{"formula": "(01-12) KAl₂GeAs surface", "sg": "P-3m1", "xc": "r²SCAN+rVV10", "surface energy per unit area [J/m²]": 0.5}
{"formula": "CaYOsIr₃", "sg": "R3m", "xc": "r2SCAN", "magnetization M [μ_B/atom]": 0.0}